Benchmark for CoSbS (P213)

Lattice constant a
- calculated, GGA-PBE: 5.844 Å
- calculated, GGA-PBEsol: 5.754 Å
- calculated, r²SCAN: 5.827 Å
- experiment: 5.844 Å (ullmannite type, high-pressure modification, 298 K)

Density
- calculated, GGA-PBEsol: 7.416 g/cm³
- calculated, r2SCANh: 7.16 g/cm³
- calculated, GGA-PBE: 7.081 g/cm³
- calculated, r2SCAN+rVV10: 7.21 g/cm³
- calculated, r²SCAN: 7.12 g/cm³
- experiment: 7.08 g/cm³ (ullmannite type, 298 K, high-pressure modification, X-ray density)